Simulation summary

We ran DFT (PBEsol) on trigonal CdI6InRb [P312] and found that its relative permittivity εr (electronic contribution, averaged over directions) is 4.090 and its direction-averaged n(0) is 2.022.
When monoclinic Cl2HgO2PbSn [Cm] is calculated with DFT (PBEsol), the relative permittivity εr (electronic contribution, averaged over directions) is 5.713 and the direction-averaged n(0) is 2.390.
We ran DFT (PBEsol) on triclinic Ge5O24SiZn12 [P1] and found that its relative permittivity εr (electronic contribution, averaged over directions) is 3.568 and its direction-averaged n(0) is 1.889.
When monoclinic Br5Cs2IPb2 [Cm] is calculated with DFT (PBEsol) (remark: doubtful), the relative permittivity εr (electronic contribution, averaged over directions) is 4.381 and the direction-averaged n(0) is 2.093.